DFT results

Within r²SCAN+D3(BJ), 2H-SnS2 in P-3m1, no. 164 is found to have a theoretical band gap E_g of 1.53 eV. In experiments on SnS2 (P-3m1), the band gap is 2.22 eV (single crystal, n-type, grown by chlorine vapor transport). A nitrogen substitutional on oxygen (NO) (site 1 of 4) in ordered Ge0.5Si0.5O2 in P21, no. 4 (1 in 16) was studied in PBE0@PBE, where its theoretical occupied-unoccupied gap equals 3.848 eV, its net μ_spin per cell equals 1 μB and its maximum site-projected spin moment equals 0.296 μB. Within WC, a nitrogen substitutional on carbon (NC) (site 3 of 5) in SiC in P3m1, no. 156 (1 in 20) (remark: doubtful) is found to have a net μ_spin per cell of 0.022 μB and a maximum site-projected spin moment of 0.001 μB. Within DFT (LDA), the In3Al2P3As2(11-20) surface in R3m, no. 160 (8.3 Å film) (remark: doubtful: it includes the strain energy of another functional's geometry) is found to have a specific surface energy of 0.76 J m-2. Within DFT-PBEsol, the Si2COS(010) surface in Cc, no. 9 (9.3 Å film) is found to have an average distance from each atom to its closest neighbor of 1.767 Å, a geometric slab thickness excluding atomic radii of 8.665 Å and a minimum interatomic distance of 1.606 Å. Within optB88-vdW, the MgZrRuIn(110) surface in P4mm, no. 99 (11.6 Å film) (remark: doubtful: it includes the strain energy of another functional's geometry) is found to have a specific surface energy of 1.49 J m-2. orthorhombic PtSi was studied in DFT-PBE, where its DOS within ~0.2 eV of E_F equals 0.225 states/eV per atom. A neutral vacancy on the tungsten sublattice (VW) in cubic WO3 (32-atom cell, W-rich) was studied in DFT-PBE, where its formation energy equals 18.07 eV.